First-principles data

* bare Ru(0001), surface Ru atom (bonded to 9 Ru, and to S of the adsorbate; 0.1 Å above the adsorbate-free surface's top heavy atom; one of 2 alike) beside intact adsorbed H2S, coverage 0.99 per nm²: r2SCAN on r2SCAN+rVV10 geometries (remark: at best metastable, as a reacted form is lower) Bader charge of Ru (ground state) 0.01 e, Bader charge of Ru (with the core hole, counting its charge) -0.27 e